Relaxed structures from a DFT study of these cases, among others:
- the reaction HCl(g) → HCl(surface, split or whole) on β-Si3N4(10-10) with 4.5 NH2 and 4.5 NH per nm², after adsorbing 0.8 HCl per nm²
- the removal of one surface atom as NH3(g) on β-Si3N4(10-10) with 4.5 NH2 and 4.5 NH per nm², after adsorbing 0.8 HCl per nm²
- the reaction HCl(g) → HCl(surface, split or whole) on β-Si3N4(10-10) with 4.5 NH2 and 4.5 NH per nm², after adsorbing 1.5 HCl per nm²
- the removal of one surface atom as NH3(g) on β-Si3N4(10-10) with 4.5 NH2 and 4.5 NH per nm², after adsorbing 1.5 HCl per nm²
- the reaction HCl(g) → HCl(surface, split or whole) on β-Si3N4(10-10) with 4.5 NH2 and 4.5 NH per nm², after adsorbing 3.0 HCl per nm²
- the removal of one surface atom as NH3(g) on β-Si3N4(10-10) with 4.5 NH2 and 4.5 NH per nm², after adsorbing 3.0 HCl per nm²
- the reaction HCl(g) → HCl(surface, split or whole) on β-Si3N4(10-10) with 4.5 NH2 and 4.5 NH per nm², after adsorbing 4.5 HCl per nm²
- the removal of one surface atom as NH3(g) on β-Si3N4(10-10) with 4.5 NH2 and 4.5 NH per nm², after adsorbing 4.5 HCl per nm²

They can include metastable forms and reference structures, such as a clean host or a free molecule. Learned potentials proposed many of the starting structures, and made any amorphous part.

The starting surface (H30N54Si36), relaxed in r2SCAN+rVV10 with the first 48 atoms held:
120
Lattice="11.5584 0 0 -1.5723 11.451 0 0 0 29" pbc="T T F"
H 10.957 0.417 2
H 8.768 2.325 2
H 6.58 4.234 2
H 4.391 6.142 2
H 2.203 8.051 2
H 0.014 9.96 2
H 4.838 0.961 3.159
H 2.649 2.869 3.159
H 0.461 4.778 3.159
H 9.831 6.686 3.159
H 7.642 8.595 3.159
H 5.454 10.504 3.159
Si 10.872 0.317 3.477
Si 8.683 2.225 3.477
Si 6.495 4.134 3.477
Si 4.306 6.042 3.477
Si 2.118 7.951 3.477
Si -0.071 9.859 3.477
N 5.232 0.477 3.955
N 9.247 0.663 3.975
N 3.044 2.386 3.955
N 7.058 2.571 3.975
N 0.855 4.294 3.955
N 4.87 4.48 3.975
N 10.225 6.203 3.955
N 2.681 6.388 3.975
N 8.037 8.111 3.955
N 0.493 8.297 3.975
N 5.848 10.02 3.955
N 9.863 10.205 3.975
N 0.355 1.511 4.179
N 9.725 3.42 4.179
N 7.536 5.328 4.179
N 5.348 7.237 4.179
N 3.159 9.145 4.179
N 0.971 11.054 4.179
Si 1.998 1.187 4.629
Si -0.191 3.095 4.629
Si 9.18 5.003 4.629
Si 6.991 6.912 4.629
Si 4.803 8.82 4.629
Si 2.614 10.729 4.629
Si 6.138 1.516 4.997
Si 3.95 3.425 4.997
Si 1.761 5.333 4.997
Si -0.427 7.242 4.997
Si 8.943 9.15 4.997
Si 6.754 11.059 4.997
N 7.25 0.599 5.945
N 5.062 2.508 5.945
N 2.874 4.417 5.944
N 0.685 6.325 5.944
N 10.055 8.233 5.944
N 7.866 10.142 5.945
N 2.125 1.267 6.358
N -0.062 3.176 6.359
N 9.307 5.084 6.359
N 7.119 6.992 6.358
N 4.93 8.901 6.358
N 2.741 10.809 6.358
Si 3.241 0.343 7.31
Si 1.052 2.252 7.31
Si 10.423 4.161 7.31
Si 8.234 6.069 7.31
Si 6.046 7.978 7.31
Si 3.857 9.886 7.31
Si 7.37 0.725 7.671
Si 5.182 2.634 7.671
Si 2.993 4.542 7.671
Si 0.805 6.45 7.671
Si 10.174 8.359 7.671
Si 7.986 10.267 7.671
N 9.003 0.391 8.146
N 6.815 2.3 8.146
N 4.626 4.208 8.146
N 2.438 6.117 8.145
N 0.249 8.026 8.144
N 9.62 9.934 8.146
N 4.141 1.42 8.307
N 1.953 3.328 8.309
N -0.233 5.235 8.309
N 9.137 7.143 8.307
N 6.947 9.053 8.306
N 4.757 10.962 8.306
N 0.159 1.21 8.369
N 9.529 3.119 8.37
N 7.341 5.028 8.37
N 5.152 6.936 8.37
N 2.964 8.845 8.371
N 0.776 10.753 8.371
Si 10.088 1.544 8.845
Si 7.9 3.452 8.846
Si 5.711 5.361 8.845
Si 3.523 7.269 8.846
Si 1.333 9.177 8.845
Si -0.854 11.086 8.846
H 4.512 0.971 9.134
H 2.341 2.866 9.122
H 0.158 4.771 9.12
H 9.513 6.691 9.13
H 7.316 8.605 9.135
H 5.125 10.515 9.136
N 10.037 1.283 10.555
N 7.849 3.192 10.555
N 5.66 5.1 10.554
N 3.471 7.008 10.555
N 1.28 8.914 10.554
N -0.905 10.829 10.555
H 9.125 1.518 10.938
H 6.941 3.437 10.941
H 4.75 5.34 10.94
H 2.562 7.25 10.939
H 0.368 9.148 10.937
H 9.748 11.082 10.941
H 10.737 1.803 11.071
H 8.558 3.7 11.071
H 6.366 5.612 11.071
H 4.178 7.519 11.072
H 1.981 9.43 11.074
H -0.191 11.333 11.069

The surface at one coverage (ClH31N54Si36), relaxed in r2SCAN+rVV10 with the first 48 atoms held:
122
Lattice="11.5584 0 0 -1.5723 11.451 0 0 0 29" pbc="T T F"
H 10.957 0.417 2
H 8.768 2.325 2
H 6.58 4.234 2
H 4.391 6.142 2
H 2.203 8.051 2
H 0.014 9.96 2
H 4.838 0.961 3.159
H 2.649 2.869 3.159
H 0.461 4.778 3.159
H 9.831 6.686 3.159
H 7.642 8.595 3.159
H 5.454 10.504 3.159
Si 10.872 0.317 3.477
Si 8.683 2.225 3.477
Si 6.495 4.134 3.477
Si 4.306 6.042 3.477
Si 2.118 7.951 3.477
Si -0.071 9.859 3.477
N 5.232 0.477 3.955
N 9.247 0.663 3.975
N 3.044 2.386 3.955
N 7.058 2.571 3.975
N 0.855 4.294 3.955
N 4.87 4.48 3.975
N 10.225 6.203 3.955
N 2.681 6.388 3.975
N 8.037 8.111 3.955
N 0.493 8.297 3.975
N 5.848 10.02 3.955
N 9.863 10.205 3.975
N 0.355 1.511 4.179
N 9.725 3.42 4.179
N 7.536 5.328 4.179
N 5.348 7.237 4.179
N 3.159 9.145 4.179
N 0.971 11.054 4.179
Si 1.998 1.187 4.629
Si -0.191 3.095 4.629
Si 9.18 5.003 4.629
Si 6.991 6.912 4.629
Si 4.803 8.82 4.629
Si 2.614 10.729 4.629
Si 6.138 1.516 4.997
Si 3.95 3.425 4.997
Si 1.761 5.333 4.997
Si -0.427 7.242 4.997
Si 8.943 9.15 4.997
Si 6.754 11.059 4.997
N 5.07 2.504 5.948
N 2.875 4.405 5.94
N 0.682 6.319 5.942
N 10.059 8.237 5.949
N 7.258 0.602 5.953
N 7.873 10.149 5.952
N -0.084 3.186 6.348
N 2.117 1.284 6.351
N 9.293 5.106 6.353
N 7.101 7.005 6.362
N 4.916 8.91 6.362
N 2.73 10.822 6.36
Si 3.244 0.374 7.309
Si 1.07 2.296 7.293
Si 10.435 4.208 7.294
Si 8.233 6.099 7.311
Si 6.034 7.997 7.322
Si 3.85 9.901 7.319
Si 7.373 0.737 7.68
Si 5.193 2.651 7.674
Si 2.999 4.542 7.665
Si 0.814 6.451 7.668
Si 10.198 8.364 7.676
Si 8.002 10.264 7.68
N 4.644 4.231 8.135
N 2.454 6.123 8.11
N 0.281 8.036 8.143
N 9.02 0.4 8.176
N 6.834 2.322 8.157
N 9.645 9.942 8.16
N 0.152 1.25 8.339
N 4.159 1.439 8.281
N 9.518 3.165 8.341
N 1.966 3.341 8.287
N -0.235 5.26 8.295
N 9.145 7.165 8.305
N 6.963 9.061 8.3
N 4.777 10.97 8.281
N 7.337 5.074 8.39
N 5.141 6.98 8.417
N 2.962 8.88 8.413
N 0.768 10.802 8.386
Si 10.092 1.611 8.731
Si 7.895 3.499 8.84
Si -0.87 11.141 8.838
Si 5.697 5.392 8.856
Si 3.485 7.284 8.856
Si 1.312 9.227 8.86
H 9.463 6.741 9.167
H 7.239 8.669 9.189
H 3.911 1.484 9.258
H 1.665 3.416 9.263
H -0.066 4.934 9.251
H 4.813 10.761 9.267
N 3.201 6.986 10.521
N 10.069 1.571 10.554
N 7.912 3.257 10.563
N 5.635 5.079 10.557
N 1.038 9.139 10.567
N -1.105 11.113 10.562
H 2.615 6.216 10.815
H 10.449 0.668 10.882
H 9.124 1.819 10.889
H 10.727 2.325 10.887
H 4.701 5.101 10.944
H 0.996 0.394 11.031
H 6.995 3.444 10.958
H 8.571 3.876 11.03
H 1.306 8.244 10.959
H -0.796 10.226 10.952
H 6.227 5.668 11.131
H 1.513 9.859 11.1
Cl 0.527 3.862 11.204
H 3.696 7.418 11.283

The surface at one coverage (Cl2H32N54Si36), relaxed in r2SCAN+rVV10 with the first 48 atoms held:
124
Lattice="11.5584 0 0 -1.5723 11.451 0 0 0 29" pbc="T T F"
H 10.957 0.417 2
H 8.768 2.325 2
H 6.58 4.234 2
H 4.391 6.142 2
H 2.203 8.051 2
H 0.014 9.96 2
H 4.838 0.961 3.159
H 2.649 2.869 3.159
H 0.461 4.778 3.159
H 9.831 6.686 3.159
H 7.642 8.595 3.159
H 5.454 10.504 3.159
Si 10.872 0.317 3.477
Si 8.683 2.225 3.477
Si 6.495 4.134 3.477
Si 4.306 6.042 3.477
Si 2.118 7.951 3.477
Si -0.071 9.859 3.477
N 5.232 0.477 3.955
N 9.247 0.663 3.975
N 3.044 2.386 3.955
N 7.058 2.571 3.975
N 0.855 4.294 3.955
N 4.87 4.48 3.975
N 10.225 6.203 3.955
N 2.681 6.388 3.975
N 8.037 8.111 3.955
N 0.493 8.297 3.975
N 5.848 10.02 3.955
N 9.863 10.205 3.975
N 0.355 1.511 4.179
N 9.725 3.42 4.179
N 7.536 5.328 4.179
N 5.348 7.237 4.179
N 3.159 9.145 4.179
N 0.971 11.054 4.179
Si 1.998 1.187 4.629
Si -0.191 3.095 4.629
Si 9.18 5.003 4.629
Si 6.991 6.912 4.629
Si 4.803 8.82 4.629
Si 2.614 10.729 4.629
Si 6.138 1.516 4.997
Si 3.95 3.425 4.997
Si 1.761 5.333 4.997
Si -0.427 7.242 4.997
Si 8.943 9.15 4.997
Si 6.754 11.059 4.997
N 7.255 0.603 5.949
N 5.069 2.503 5.95
N 2.872 4.407 5.945
N 10.065 8.231 5.949
N 7.873 10.142 5.946
N 0.687 6.325 5.95
N 2.109 1.281 6.35
N -0.084 3.193 6.351
N 9.296 5.116 6.359
N 7.091 7.003 6.355
N 4.908 8.907 6.354
N 2.74 10.837 6.36
Si 3.259 0.394 7.303
Si 1.069 2.304 7.293
Si 10.436 4.215 7.303
Si 8.23 6.113 7.313
Si 6.037 8.001 7.318
Si 3.869 9.918 7.313
Si 7.38 0.745 7.674
Si 5.199 2.656 7.676
Si 3.001 4.545 7.672
Si 0.831 6.466 7.677
Si 10.2 8.366 7.673
Si 7.987 10.262 7.675
N 9.027 0.414 8.134
N 4.646 4.231 8.135
N 2.467 6.13 8.136
N 9.648 9.952 8.129
N 6.846 2.334 8.157
N 0.29 8.053 8.16
N 0.145 1.252 8.34
N 4.161 1.451 8.289
N 1.964 3.345 8.286
N -0.21 5.262 8.292
N 9.153 7.174 8.283
N 6.954 9.066 8.278
N 4.783 10.984 8.287
N 9.533 3.181 8.377
N 7.333 5.097 8.402
N 5.144 6.985 8.411
N 2.975 8.894 8.396
N 0.777 10.816 8.376
Si 10.081 1.603 8.748
Si -0.862 11.143 8.748
Si 7.893 3.522 8.844
Si 1.34 9.242 8.844
Si 5.685 5.402 8.861
Si 3.5 7.308 8.859
H 3.895 1.5 9.264
H 1.87 3.19 9.295
H -0.077 4.971 9.251
H 8.969 7.174 9.277
H 6.928 9.008 9.294
H 4.884 10.744 9.264
N 5.557 5.076 10.546
N 3.198 7.142 10.547
N 9.963 1.48 10.558
N 7.916 3.298 10.574
N 1.132 9.24 10.576
N -0.973 10.986 10.554
H 9.137 2.083 10.818
H -0.273 10.239 10.811
H 9.737 0.513 10.896
H 4.684 4.705 10.889
H 2.981 6.218 10.891
H 9.652 10.644 10.887
H 0.873 0.427 11.02
H 10.821 1.854 11.014
H 6.982 3.293 10.969
H 8.407 4.054 11.043
H 1.329 8.329 10.978
H 1.775 9.886 11.027
H 5.945 5.729 11.213
H 3.804 7.617 11.203
Cl 7.723 9.973 11.293
Cl 1.322 2.501 11.371

The surface at one coverage (Cl2H32N54Si36), relaxed in r2SCAN+rVV10 with the first 48 atoms held:
124
Lattice="11.5584 0 0 -1.5723 11.451 0 0 0 29" pbc="T T F"
H 10.957 0.417 2
H 8.768 2.325 2
H 6.58 4.234 2
H 4.391 6.142 2
H 2.203 8.051 2
H 0.014 9.96 2
H 4.838 0.961 3.159
H 2.649 2.869 3.159
H 0.461 4.778 3.159
H 9.831 6.686 3.159
H 7.642 8.595 3.159
H 5.454 10.504 3.159
Si 10.872 0.317 3.477
Si 8.683 2.225 3.477
Si 6.495 4.134 3.477
Si 4.306 6.042 3.477
Si 2.118 7.951 3.477
Si -0.071 9.859 3.477
N 5.232 0.477 3.955
N 9.247 0.663 3.975
N 3.044 2.386 3.955
N 7.058 2.571 3.975
N 0.855 4.294 3.955
N 4.87 4.48 3.975
N 10.225 6.203 3.955
N 2.681 6.388 3.975
N 8.037 8.111 3.955
N 0.493 8.297 3.975
N 5.848 10.02 3.955
N 9.863 10.205 3.975
N 0.355 1.511 4.179
N 9.725 3.42 4.179
N 7.536 5.328 4.179
N 5.348 7.237 4.179
N 3.159 9.145 4.179
N 0.971 11.054 4.179
Si 1.998 1.187 4.629
Si -0.191 3.095 4.629
Si 9.18 5.003 4.629
Si 6.991 6.912 4.629
Si 4.803 8.82 4.629
Si 2.614 10.729 4.629
Si 6.138 1.516 4.997
Si 3.95 3.425 4.997
Si 1.761 5.333 4.997
Si -0.427 7.242 4.997
Si 8.943 9.15 4.997
Si 6.754 11.059 4.997
N 5.064 2.503 5.943
N 10.057 8.229 5.943
N 7.258 0.601 5.954
N 2.88 4.417 5.952
N 0.693 6.327 5.954
N 7.873 10.142 5.952
N 2.118 1.29 6.355
N -0.09 3.179 6.353
N 9.291 5.105 6.354
N 7.11 7.015 6.355
N 4.903 8.905 6.353
N 2.726 10.83 6.354
Si 3.241 0.375 7.309
Si 1.066 2.295 7.305
Si 10.431 4.207 7.303
Si 8.234 6.1 7.309
Si 6.059 8.02 7.305
Si 3.865 9.932 7.303
Si 7.37 0.723 7.688
Si 5.192 2.639 7.664
Si 2.995 4.539 7.684
Si 0.805 6.448 7.687
Si 10.185 8.364 7.664
Si 7.989 10.264 7.685
N 6.829 2.316 8.146
N 4.648 4.218 8.133
N 0.264 8.041 8.145
N 9.642 9.943 8.134
N 9.023 0.404 8.182
N 2.458 6.13 8.182
N 4.158 1.436 8.278
N 1.957 3.348 8.297
N -0.224 5.248 8.297
N 9.151 7.162 8.277
N 6.95 9.074 8.297
N 4.769 10.973 8.297
N 0.158 1.246 8.362
N 9.511 3.17 8.36
N 7.336 5.076 8.396
N 5.151 6.971 8.363
N 2.946 8.895 8.361
N 0.771 10.801 8.396
Si 10.091 1.612 8.756
Si 7.879 3.49 8.836
Si 5.69 5.395 8.828
Si 3.526 7.337 8.757
Si 1.313 9.215 8.835
Si -0.875 11.121 8.828
H 4.163 1.255 9.27
H 1.655 3.419 9.273
H -0.096 4.947 9.27
H 9.144 6.989 9.271
H 6.648 9.145 9.273
H 4.897 10.672 9.27
N 7.816 3.201 10.544
N 5.419 5.247 10.537
N 1.245 8.923 10.543
N -1.145 10.977 10.538
N 10.087 1.576 10.574
N 3.521 7.301 10.574
H 10.493 0.687 10.897
H 9.145 1.775 10.928
H 10.729 2.357 10.899
H 6.932 2.919 10.938
H 5.15 4.338 10.884
H 3.927 6.412 10.898
H 2.579 7.501 10.928
H 4.163 8.083 10.899
H 0.363 8.627 10.931
H 10.155 10.066 10.888
Cl 0.454 3.886 11.195
H 8.268 3.871 11.155
H 6.078 5.68 11.172
H 1.687 9.594 11.159
Cl 5.446 9.61 11.194
H -0.487 11.416 11.169

The surface at one coverage (Cl4H34N54Si36), relaxed in r2SCAN+rVV10 with the first 48 atoms held:
128
Lattice="11.5584 0 0 -1.5723 11.451 0 0 0 29" pbc="T T F"
H 10.957 0.417 2
H 8.768 2.325 2
H 6.58 4.234 2
H 4.391 6.142 2
H 2.203 8.051 2
H 0.014 9.96 2
H 4.838 0.961 3.159
H 2.649 2.869 3.159
H 0.461 4.778 3.159
H 9.831 6.686 3.159
H 7.642 8.595 3.159
H 5.454 10.504 3.159
Si 10.872 0.317 3.477
Si 8.683 2.225 3.477
Si 6.495 4.134 3.477
Si 4.306 6.042 3.477
Si 2.118 7.951 3.477
Si -0.071 9.859 3.477
N 5.232 0.477 3.955
N 9.247 0.663 3.975
N 3.044 2.386 3.955
N 7.058 2.571 3.975
N 0.855 4.294 3.955
N 4.87 4.48 3.975
N 10.225 6.203 3.955
N 2.681 6.388 3.975
N 8.037 8.111 3.955
N 0.493 8.297 3.975
N 5.848 10.02 3.955
N 9.863 10.205 3.975
N 0.355 1.511 4.179
N 9.725 3.42 4.179
N 7.536 5.328 4.179
N 5.348 7.237 4.179
N 3.159 9.145 4.179
N 0.971 11.054 4.179
Si 1.998 1.187 4.629
Si -0.191 3.095 4.629
Si 9.18 5.003 4.629
Si 6.991 6.912 4.629
Si 4.803 8.82 4.629
Si 2.614 10.729 4.629
Si 6.138 1.516 4.997
Si 3.95 3.425 4.997
Si 1.761 5.333 4.997
Si -0.427 7.242 4.997
Si 8.943 9.15 4.997
Si 6.754 11.059 4.997
N 7.252 0.588 5.944
N 5.064 2.511 5.945
N 2.885 4.417 5.945
N 0.683 6.321 5.944
N 10.055 8.227 5.95
N 7.875 10.14 5.946
N 2.102 1.275 6.361
N -0.092 3.179 6.354
N 9.317 5.129 6.362
N 7.107 7.018 6.358
N 4.915 8.927 6.356
N 2.7 10.796 6.358
Si 3.235 0.368 7.319
Si 1.041 2.27 7.32
Si 10.42 4.168 7.315
Si 8.198 6.065 7.268
Si 6.043 8.031 7.312
Si 3.852 9.916 7.32
Si 10.225 8.437 7.647
Si 7.372 0.718 7.676
Si 5.185 2.62 7.678
Si 2.99 4.531 7.677
Si 0.824 6.444 7.664
Si 8.001 10.284 7.678
N 9.018 0.404 8.148
N 6.83 2.305 8.116
N 2.448 6.118 8.131
N 0.276 8.039 8.122
N 9.652 9.962 8.145
N 4.643 4.218 8.168
N 4.148 1.424 8.285
N 1.934 3.356 8.275
N 7.33 5.053 8.343
N -0.279 5.289 8.314
N 7.032 9.02 8.273
N 4.774 10.957 8.293
N 0.132 1.256 8.395
N 9.502 3.161 8.37
N 5.131 6.983 8.354
N 9.209 7.111 8.362
N 2.952 8.867 8.394
N 0.757 10.78 8.396
H 9.929 6.423 8.697
Si 7.867 3.464 8.849
Si 5.704 5.421 8.761
Si 1.328 9.222 8.818
Si 10.054 1.59 8.871
Si 3.494 7.284 8.853
Si -0.867 11.156 8.894
H -0.031 4.926 9.246
H 8.681 7.398 9.237
H 4.332 1.168 9.26
H 1.684 3.409 9.269
H 7.023 8.848 9.283
H 4.535 11.042 9.281
N 7.585 3.325 10.53
N 3.412 6.933 10.537
N 9.945 1.401 10.573
N 5.73 5.403 10.571
N -0.974 11.117 10.614
H 11.278 0.126 10.889
H 7.102 2.488 10.862
H 6.13 4.51 10.9
H 4.795 5.649 10.927
H 6.401 6.164 10.867
H 2.529 6.557 10.861
Cl 1.17 9.003 10.878
H 9.053 1.133 10.963
Cl 7.796 7.649 11.041
H -0.927 10.202 11.043
H 10.372 2.151 11.112
Cl 5.439 0.902 11.209
H 8.268 3.665 11.193
Cl 0.738 3.971 11.171
H 3.716 7.659 11.176
H 1.829 0.698 11.404
H 3.443 1.317 11.596
H 2.043 2.358 11.638
N 2.439 1.423 11.88
H 2.383 1.301 12.885

The surface at one coverage (Cl6H36N54Si36), relaxed in r2SCAN+rVV10 with the first 48 atoms held:
132
Lattice="11.5584 0 0 -1.5723 11.451 0 0 0 29" pbc="T T F"
H 10.957 0.417 2
H 8.768 2.325 2
H 6.58 4.234 2
H 4.391 6.142 2
H 2.203 8.051 2
H 0.014 9.96 2
H 4.838 0.961 3.159
H 2.649 2.869 3.159
H 0.461 4.778 3.159
H 9.831 6.686 3.159
H 7.642 8.595 3.159
H 5.454 10.504 3.159
Si 10.872 0.317 3.477
Si 8.683 2.225 3.477
Si 6.495 4.134 3.477
Si 4.306 6.042 3.477
Si 2.118 7.951 3.477
Si -0.071 9.859 3.477
N 5.232 0.477 3.955
N 9.247 0.663 3.975
N 3.044 2.386 3.955
N 7.058 2.571 3.975
N 0.855 4.294 3.955
N 4.87 4.48 3.975
N 10.225 6.203 3.955
N 2.681 6.388 3.975
N 8.037 8.111 3.955
N 0.493 8.297 3.975
N 5.848 10.02 3.955
N 9.863 10.205 3.975
N 0.355 1.511 4.179
N 9.725 3.42 4.179
N 7.536 5.328 4.179
N 5.348 7.237 4.179
N 3.159 9.145 4.179
N 0.971 11.054 4.179
Si 1.998 1.187 4.629
Si -0.191 3.095 4.629
Si 9.18 5.003 4.629
Si 6.991 6.912 4.629
Si 4.803 8.82 4.629
Si 2.614 10.729 4.629
Si 6.138 1.516 4.997
Si 3.95 3.425 4.997
Si 1.761 5.333 4.997
Si -0.427 7.242 4.997
Si 8.943 9.15 4.997
Si 6.754 11.059 4.997
N 2.874 4.411 5.946
N 0.69 6.323 5.948
N 7.871 10.135 5.947
N 7.257 0.602 5.951
N 5.07 2.504 5.955
N 10.062 8.236 5.951
N 2.116 1.292 6.353
N -0.07 3.204 6.354
N 9.28 5.093 6.352
N 7.105 7.024 6.355
N 4.911 8.917 6.355
N 2.718 10.819 6.352
Si 3.25 0.389 7.303
Si 1.069 2.302 7.31
Si 10.441 4.213 7.299
Si 8.24 6.119 7.302
Si 6.052 8.022 7.309
Si 3.869 9.934 7.303
Si 7.375 0.724 7.682
Si 5.186 2.634 7.687
Si 2.999 4.539 7.673
Si 0.812 6.45 7.675
Si 10.177 8.363 7.682
Si 8.004 10.276 7.671
N 9.034 0.415 8.114
N 4.646 4.224 8.126
N 2.47 6.14 8.122
N 6.837 2.313 8.195
N 0.269 8.037 8.158
N 9.644 9.953 8.16
N 4.163 1.425 8.297
N 1.972 3.346 8.295
N -0.222 5.259 8.288
N 9.149 7.16 8.289
N 6.961 9.081 8.285
N 4.776 10.975 8.286
N 0.149 1.255 8.357
N 9.522 3.163 8.357
N 7.319 5.083 8.358
N 5.147 6.988 8.389
N 2.949 8.885 8.364
N 0.765 10.802 8.362
Si 10.083 1.594 8.769
Si 7.901 3.523 8.771
Si 5.682 5.4 8.823
Si 3.511 7.32 8.79
Si 1.323 9.237 8.761
Si -0.866 11.143 8.838
H 4.196 1.199 9.288
H 1.964 3.177 9.303
H -0.459 5.295 9.28
H 9.259 6.896 9.269
H 6.801 9.041 9.281
H 4.539 10.98 9.284
N 5.563 5.114 10.533
N 7.851 3.637 10.577
N 1.151 9.175 10.571
N -0.867 10.958 10.564
Cl 9.871 1.4 10.836
H 6.928 4.089 10.807
H 4.657 4.774 10.834
H 0.296 9.783 10.784
H 8.573 4.324 10.879
Cl 3.335 7.165 10.867
H 1.093 0.325 11.045
H 1.029 8.243 10.957
H 1.979 9.64 11.007
H 9.799 10.741 10.985
H 5.823 5.883 11.141
H 7.958 2.826 11.197
Cl 10.025 5.966 11.224
Cl 3.571 10.987 11.245
Cl 2.122 2.606 11.667
H 10.699 4.468 12.427
H 5.031 1.022 12.531
H 0.146 3.111 12.58
H 4.146 2.429 12.706
N 10.936 3.643 13.033
N 4.917 1.885 13.131
H 5.842 2.366 13.193
H 10.055 3.106 13.173
Cl 7.929 2.689 13.52
H -0.301 3.983 13.933
H 4.641 1.604 14.065

The surface at one coverage (Cl8H38N54Si36), relaxed in r2SCAN+rVV10 with the first 48 atoms held:
136
Lattice="11.5584 0 0 -1.5723 11.451 0 0 0 29" pbc="T T F"
H 10.957 0.417 2
H 8.768 2.325 2
H 6.58 4.234 2
H 4.391 6.142 2
H 2.203 8.051 2
H 0.014 9.96 2
H 4.838 0.961 3.159
H 2.649 2.869 3.159
H 0.461 4.778 3.159
H 9.831 6.686 3.159
H 7.642 8.595 3.159
H 5.454 10.504 3.159
Si 10.872 0.317 3.477
Si 8.683 2.225 3.477
Si 6.495 4.134 3.477
Si 4.306 6.042 3.477
Si 2.118 7.951 3.477
Si -0.071 9.859 3.477
N 5.232 0.477 3.955
N 9.247 0.663 3.975
N 3.044 2.386 3.955
N 7.058 2.571 3.975
N 0.855 4.294 3.955
N 4.87 4.48 3.975
N 10.225 6.203 3.955
N 2.681 6.388 3.975
N 8.037 8.111 3.955
N 0.493 8.297 3.975
N 5.848 10.02 3.955
N 9.863 10.205 3.975
N 0.355 1.511 4.179
N 9.725 3.42 4.179
N 7.536 5.328 4.179
N 5.348 7.237 4.179
N 3.159 9.145 4.179
N 0.971 11.054 4.179
Si 1.998 1.187 4.629
Si -0.191 3.095 4.629
Si 9.18 5.003 4.629
Si 6.991 6.912 4.629
Si 4.803 8.82 4.629
Si 2.614 10.729 4.629
Si 6.138 1.516 4.997
Si 3.95 3.425 4.997
Si 1.761 5.333 4.997
Si -0.427 7.242 4.997
Si 8.943 9.15 4.997
Si 6.754 11.059 4.997
N 7.258 0.599 5.947
N 5.067 2.508 5.949
N 0.691 6.326 5.947
N 10.059 8.226 5.948
N 2.876 4.412 5.955
N 7.866 10.133 5.953
N 2.112 1.288 6.347
N 2.742 10.845 6.348
N -0.077 3.196 6.355
N 9.296 5.116 6.359
N 7.096 7.01 6.359
N 4.911 8.913 6.352
Si 3.268 0.404 7.294
Si 1.075 2.306 7.298
Si 10.434 4.212 7.309
Si 8.243 6.116 7.316
Si 6.057 8.029 7.307
Si 3.879 9.947 7.298
Si 7.371 0.736 7.677
Si 5.198 2.635 7.679
Si 2.995 4.536 7.686
Si 0.81 6.455 7.675
Si 10.182 8.354 7.676
Si 7.982 10.261 7.682
N 9.028 0.407 8.15
N 6.849 2.331 8.124
N 2.462 6.133 8.136
N 0.28 8.052 8.134
N 9.638 9.946 8.126
N 4.649 4.228 8.159
N 0.154 1.241 8.338
N 4.157 1.447 8.287
N 1.967 3.34 8.306
N -0.216 5.257 8.284
N 9.143 7.168 8.3
N 2.949 8.89 8.333
N 6.953 9.068 8.307
N 0.765 10.794 8.322
N 4.778 10.984 8.284
N 9.518 3.164 8.362
N 7.325 5.071 8.371
N 5.133 6.985 8.373
Si 10.088 1.603 8.739
Si 3.5 7.332 8.748
Si -0.856 11.126 8.727
Si 5.705 5.42 8.771
Si 1.33 9.241 8.775
Si 7.888 3.502 8.85
H 3.938 1.434 9.286
H 2.05 3.078 9.29
H -0.139 5.087 9.285
H 8.914 7.259 9.287
H 6.736 9.079 9.303
H 4.8 10.765 9.286
N -0.943 10.964 10.535
N 7.832 3.447 10.576
N 3.365 7.232 10.563
Cl 10.062 1.533 10.848
Cl 1.259 9.167 10.844
H 11.385 0.046 10.878
Cl 5.619 5.33 10.889
H 3.976 6.491 10.918
H 2.417 6.999 10.895
H -1.098 9.999 10.873
H 8.275 2.649 11.012
H 6.901 3.506 10.966
H 3.718 8.121 10.983
H -0.105 11.42 10.958
Cl 2.729 1.653 11.213
Cl 5.07 9.746 11.23
Cl 0.779 5.537 11.404
H 8.753 4.761 11.481
Cl 8.943 8.503 11.553
H 10.303 5.395 11.872
N 9.3 5.354 12.156
H 8.96 6.33 12.172
H 6.414 10.575 12.514
H 1.459 2.415 12.624
H 0.867 3.963 12.73
H 7.993 10.113 12.695
H 9.236 4.889 13.064
N 7.255 10.702 13.133
N 0.905 3.053 13.243
H 9.096 0.249 13.253
H -0.071 2.714 13.43
Cl 9.505 2.338 13.902
H 7.037 10.319 14.047
H 1.392 3.173 14.125
